First-principles data

Task: estimate the PBEsol with a finer k-mesh on r2SCAN+rVV10 geometries result for a shorted capacitor of polar (Pca21) Hf0.5Zr0.5O2 (001) between W(110) electrodes (8 cation planes thick, ordered alloy, bcc W strained to fit the film, single domain, polarization counted from cubic fluorite, with Si in place of all the outermost cations at its top interface, at the top electrode) (remark: the same calculation in r2SCAN+rVV10 missed its lab check; an interface reacted; includes any change in the interface's bonding).
Answer: switching-induced shift of the electron injection barrier (P away from minus toward the electrode) 0.48 eV

Q: What does r2SCAN meta-GGA give for Ir substituting for Ti (IrTi) in cubic perovskite SrTiO₃ (remark: the spin is unsure)?
A: The m_loc(Ir), q = +2, PAW-sphere projection is 1.50 Bohr magnetons, the m_loc(Ir), q = +1, PAW-sphere projection is 1.10 Bohr magnetons and the m_loc(Ir), q = 0, PAW-sphere projection is 0.61 Bohr magnetons.

Q: What does PBE0-D3(BJ)//ωB97X-D3(BJ) give for the gas-phase ligand metathesis Hf(N(CH₃)₂)4 + SiH₂I₂ ⟶ Hf(N(CH₃)₂)3I + SiH₂IN(CH₃)₂ (remark: not checked against measurements)?
A: The ΔH‡(298 K) relative to separated reactants on the singlet surface is -27.3 kJ mol⁻¹.

Task: estimate the ωB97X-D3(BJ) result for the transition state of the gas-phase ligand exchange Sc(Me-amd)Cp2 + SiH3N(CH3)2 → Sc(N(CH3)2)Cp2 + SiH3N(C(CH3)(NCH3))(CH3) (singlet path, step 2 of 2; Me-amd: N,N'-dimethylacetamidinate).
Answer: distance between the Sc and N atoms whose bond is broken in the reaction 2.48 Å, Mayer bond order of the reaction's scissile Sc–N bond 0.27, distance between the Si and N atoms whose bond is broken in the reaction 3.28 Å, Mayer bond order of the reaction's scissile Si–N bond 0.00, Sc-N bond distance (bond that forms during the reaction) 2.07 Å and Mayer bond order of the new Sc–N bond made by the reaction 0.82